Computed values

Task: estimate the r²SCAN result for Zr₂ZnGa₃ (R3̄m).
Answer: colour CIELAB (L*) 78, colour CIELAB (a*) 0.00, colour CIELAB (b*) 2 and colour CIELAB (C*) 2

Q: What does r²SCAN give for ZrMnNi (Imma)?
A: The net magnetic moment is 0.90 μB per atom.

Task: estimate the r²SCAN result for AuAsF₆ (Ia3̄).
Answer: energy above hull 63 meV/atom, cohesive energy 3.25 eV/atom, density 5.97 g/cm³ and formation energy with spin-orbit coupling -1.788 eV/atom

Q: What does r²SCAN give for Y₆InP₂S₃ (C2/m)?
A: The mean Bader basin volume (Y) is 15.7 Å³, the mean Bader basin volume (In) is 36.6 Å³, the mean Bader basin volume (P) is 30.8 Å³ and the mean Bader basin volume (S) is 28.7 Å³.

Q: What does r²SCAN give for Ag₅OF₅ (C2/m)?
A: The mean Bader basin volume (Ag) is 16.8 Å³, the mean Bader basin volume (O) is 10.6 Å³ and the mean Bader basin volume (F) is 13.5 Å³.

Task: estimate the r2SCAN+rVV10 result for GaGeS (R3̄m).
Answer: bulk modulus 42 GPa

Task: estimate the r²SCAN result for La₆OsCl₁₀ (P1̄).
Answer: r2SCAN gap without the coupling 0.23 eV

Q: What does r²SCAN give for Sr₃Ag₃Sn₈ (C2/m)?
A: The mean Bader basin volume (Sr) is 20.6 Å³, the mean Bader basin volume (Ag) is 24.6 Å³ and the mean Bader basin volume (Sn) is 30.6 Å³.

Task: estimate the r²SCAN result for La₂RuCu₃Sn₄ (P4̄m2).
Answer: electrons per atom (filled shells, La 5d) 2.2, band centre from the Fermi level (filled shells, La 5d) -2.30 eV, electrons per atom (filled shells, La 4f) 0.2, band centre from the Fermi level (filled shells, La 4f) -1.61 eV, electrons per atom (filled shells, Ru 4d) 7.5 and band centre from the Fermi level (filled shells, Ru 4d) -1.94 eV

Q: What does r2SCAN+U+rVV10 give for CaFe₂Br₈ (C2/m)?
A: The mean Bader charge (Ca) is 1.57 e, the mean Bader charge (Fe) is 1.41 e and the mean Bader charge (Br) is -0.55 e.

Task: estimate the r²SCAN result for Zr₆Sn₂O (P4/mnc).
Answer: shear modulus 25.5 GPa, Young's modulus 71.7 GPa, Poisson ratio 0.40, density 7.36 g/cm³, hydrostatic bulk modulus 123 GPa and universal anisotropy index 25

Q: What does r²SCAN give for YFe₃Si₂ (P6/mmm)?
A: The net magnetic moment is 0.00 μB per atom.

Task: estimate the r²SCAN result for Hf₄NiCu (P4/mmm).
Answer: plasma frequency 3.43 eV, rms Fermi velocity 3.63 ×10⁵ m/s, resistivity times mean free path 18.2 ×10⁻¹⁶ Ω m², lowest plasma frequency 2.85 eV, highest plasma frequency 3.69 eV and resistivity times mean free path along best axis 15.1 ×10⁻¹⁶ Ω m²

Task: estimate the r²SCAN result for Pd₃BiSb₂ (Cmcm).
Answer: absorption of a small sphere in water (400 to 700 nm) 22 μm²/μm³ and absorption of a small sphere in water (700 to 1350 nm) 2.9 μm²/μm³

Q: What does r2SCAN shifted to the HSE06 gap give for LiInSiO₄ olivine?
A: The refractive index at 589 nm (along a) is 1.75, the refractive index at 589 nm (along b) is 1.74 and the refractive index at 589 nm (along c) is 1.74.

Task: estimate the r²SCAN result for BaMgGa₂Al (I4̄m2).
Answer: mean Bader charge (Ba) 1.17 e, mean Bader charge (Mg) 1.43 e, mean Bader charge (Ga) -1.48 e and mean Bader charge (Al) 0.35 e

Task: estimate the HSE result for Na₆VBr₆Cl₂ (Fm3̄m).
Answer: sizes of the largest moments within atomic spheres (V) 2.62 μB

Q: What does r²SCAN give for LaAg₂GaGe (P4/nmm)?
A: The colour CIELAB (L*) is 76, the colour CIELAB (a*) is -1, the colour CIELAB (b*) is 3 and the colour CIELAB (C*) is 3.

Task: estimate the r2SCAN+rVV10 result for La₆As₂P₃S (C2/m).
Answer: colour CIELAB (L*) 62, colour CIELAB (a*) 2, colour CIELAB (b*) 1 and colour CIELAB (C*) 2

Task: estimate the r²SCAN result for CaAuZn₁₁ (C2/m).
Answer: reflectance (450 nm) 71 %, reflectance (550 nm) 71 %, reflectance (633 nm) 72 % and reflectance (650 nm) 72 %

Q: What does r²SCAN give for Ca₂Ge₃ (Cmcm)?
A: The absorption of a small sphere in water (400 to 700 nm) is 12 μm²/μm³ and the absorption of a small sphere in water (700 to 1350 nm) is 9.8 μm²/μm³.

Task: estimate the r2SCAN+rVV10 result for cesium tetrabromothallate(III) (P2₁2₁2₁).
Answer: bulk over shear modulus 2.26, longitudinal sound speed 1.94 km/s, transverse sound speed 1.02 km/s, mean sound speed 1.15 km/s, Debye temperature 103 K and minimum lattice thermal conductivity 0.20 W/(m K)

Task: estimate the r²SCAN result for LiPaPd2As2 (P-3m1).
Answer: volume 17.2 Å³ per atom

Q: What does r²SCAN give for ordered Rb₀.₅Li₀.₅PuS₂ (Cmcm)?
A: The quadrupole coupling size (Li) is 0.062 MHz and the highest NQR line (Li) is 0.031 MHz.